compound, system, theory, remark, result
N vacancy near the interface of SiO2 on polar Al0.25Ga0.75N surfaces, "5.8 Å inside Al0.25Ga0.75N from its N-polar (000-1) interface with SiO2 (interface 2), bonded to 2 Al and 2 Ga", HSE06 hybrid DFT, one site in one model; includes a wider rearrangement of the stack; not converged with the cell's size; an unsure charge correction; this method missed its lab check, thermodynamic charge transition level ε(+3/+1) referenced to the Al0.25Ga0.75N valence band maximum 0.81 eV; conduction band minimum of Al0.25Ga0.75N minus the (+3/+1) charge transition level 2.91 eV; +3/+1 trap level above the valence band edge of amorphous SiO2 1.77 eV; CTL (+3/+1) depth below the a-SiO2 CBM 5.70 eV
"Ga vacancy near the Si3N4/Al0.25Ga0.75N interface, polar faces", "IF 1, metal-face (0001) Al0.25Ga0.75N against Si3N4, depth 5.8 Å in Al0.25Ga0.75N, NN: 4 N", TASK, one site in one model; one charge is only metastable; the defect moves or rebonds away from this site; the same calculation in HSE06 missed its lab check, thermodynamic charge transition level ε(+4/+3) referenced to the Al0.25Ga0.75N valence band maximum -0.07 eV; thermodynamic charge transition level ε(+1/0) referenced to the Al0.25Ga0.75N valence band maximum -0.19 eV
interstitial O near the interface of Al2O3 on Al0.25Ga0.75N(0001), "3.8 Å into the amorphous Al2O3 from interface 1, the Ga face, (0001), of Al0.25Ga0.75N against Al2O3, bonded to 2 Al + 1 O at charge 0, bonded to 3 Al at charge -2", TASK, one site in one model; the same calculation in HSE06 missed its lab check, thermodynamic charge transition level ε(0/-2) referenced to the Al0.25Ga0.75N valence band maximum 0.85 eV